Q: What does HSE06 give for the (100) surface of MnAg3S4 in I-42m (11.2 Å film)?
A: The work function Φ is 5.96 eV.

Q: What does optB88-vdW give for Ca2MgCoRh in C2/c (remark: doubtful: it includes the strain energy of another functional's geometry)?
A: The formation energy per atom is -0.24 eV per atom.

Q: What does PBEsol give for the Mg$_{2}$PdSn$_{2}$(101) surface in I4$_{1}$/amd (9.1 Å film)?
A: The work function Φ is 3.83 eV.

Task: estimate the r²SCAN+SOC result for the B2 YbIr(110) surface (13.9 Å film).
Answer: work function Φ 3.63 eV

Task: estimate the HSE06 result for the Ti$_{5}$ZnSb$_{2}$(101) surface in I4/mcm (11.4 Å film).
Answer: near-Fermi-level density of states (DOS, window half-width ≈ 0.2 eV) 0.524 states/eV per atom

Q: What does PBEsol give for the LiRuO$_{3}$(100) surface in Pnma (10.3 Å film)?
A: The near-Fermi-level density of states (DOS, window half-width ≈ 0.2 eV) is 0.618 states/eV per atom.

Q: What does mBEEF give for W substituting for Nb (site 2 of 2) in Hf2Nb3C5 in C2/m (1 in 9) (remark: doubtful: it includes the strain energy of another functional's geometry)?
A: The substitution energy E$_{sub}$ is 1.71 eV.

Q: What does TASK give for Ac$_{4}$Cu$_{2}$Ag$_{2}$O$_{4}$SeS$_{3}$ in Fmm2?
A: The electron effective mass m* is 0.39 m_e.